Computed values

formula	symmetry	theory	net magnetization [μ_B/atom]
NNi3Pb	Pm-3m, cubic	DFT-r2SCAN	0.00
FO5Ti3	P4/mmm, tetragonal	DFT-PBEsol	0.00
Be2I8KNa3	Pmc21, orthorhombic	r2SCAN+rVV10	0.00
Hg3SnF6	R-3	DFT-r2SCAN	0.00